Formula & Case & Theory & Remark & Result \\
\hline
hydrogenated amorphous SiC with 42 atomic percent hydrogen (simulated as Si40C44H60) & reaction Si-CH3 + H2S → Si-SH + CH4 of one molecule with one Si-CH3 bond, typical site, 1.88 Å Si–C bond between the attacked Si (bonded to 4 C) and the leaving C (bonded to 3 H and 1 Si, at 106°, 108° and 120° to the bond), product side & r²SCAN+rVV10 & the glass is a bond-switching model & partial charge of the attacked silicon from Bader analysis 2.74 e; Bader charge on the S atom of the molecule -0.63 e \\
amorphous SiO2 (OH/Si = 1/6, modeled as Si36O75H6) & reaction Si-OH + HBr → Si-Br + H2O of one molecule with one Si-OH bond, at one 1.61 Å bond picked for a low transition state, with the attacked Si bonded to 4 O, and the leaving O to 1 H and 1 Si at an angle of 125° to the bond, with the molecule beside it, before it reacts & r²SCAN+rVV10 & the glass is a bond-switching model & partial charge of the attacked silicon from Bader analysis 3.27 e; partial charge (Bader) on the leaving O -1.47 e; Bader charge on the Br atom of the molecule -0.20 e; net Bader charge on the transferring H 0.22 e \\
a-Si:H supercell of composition H12Si108 (hydrogen atomic fraction 10%) & reaction Si-Si + CH3OH → Si-OCH3 + H-Si of one molecule with one Si-Si bond, at one 2.29 Å bond picked as typical, with the attacked Si bonded to 2 H and 2 Si, and the leaving Si to 4 Si at angles of 101°, 103° and 132° to the bond, at the transition state & r²SCAN+rVV10 & a learned potential made the glass; other bonds change too; the highest of 2 saddles; the attacked bond doesn't fully break; a higher saddle may lie on the way & partial charge of the attacked silicon from Bader analysis 1.45 e; partial charge (Bader) on the leaving Si 0.02 e; Bader charge on the O atom of the molecule -1.30 e; net Bader charge on the transferring H -0.42 e \\